DFT results

When Sr3Ir2Sn4 (space group C2/m) is calculated with r2SCAN, the bulk elastic modulus is 56 GPa.